{"compound": "PbSnS₃", "space_group": "Cmce, No. 64", "method": "r²SCAN", "formation enthalpy [eV per atom]": -0.5}
{"compound": "Li₂CoRhO₄", "space_group": "Imma, No. 74", "system": "element: Li", "method": "r2SCAN+U", "mean binding energy of lithium in the compound [eV per atom]": 3.97, "V_avg for 100% Li extraction [V]": 3.97, "relative volume increase over the lattice with all lithium extracted [%]": 0.2, "energy above the convex hull of competing phases for the host emptied of all lithium [meV atom⁻¹]": 243, "maximum lattice strain upon complete lithium deintercalation [%]": 3.3}
{"compound": "CsCr₅Te₈", "space_group": "C2/m, No. 12", "method": "GGA-PBE", "average volume per atom [Å³ per atom]": 28}
{"compound": "Re3S4Cl", "space_group": "P-1", "method": "GGA-PBE", "magnetic moment per atom [μB/atom]": 0.0}
{"compound": "NiI2", "space_group": "Pnma", "experiment": "NiI2 (R-3m): formation enthalpy = -22.4 kcal/mol (298 K)", "method": "r2SCAN+rVV10", "formation enthalpy [eV per atom]": -0.3}
{"compound": "KNaNiF5", "space_group": "Pmmm", "method": "r2SCAN+U", "formation enthalpy [eV per atom]": -2.5}
{"compound": "SrTaF7", "space_group": "Cmcm", "method": "r²SCAN", "average volume per atom [Å³ per atom]": 20}
{"compound": "Li4CoO4", "space_group": "Cmcm", "method": "GGA-PBE", "average volume per atom [Å³ per atom]": 10}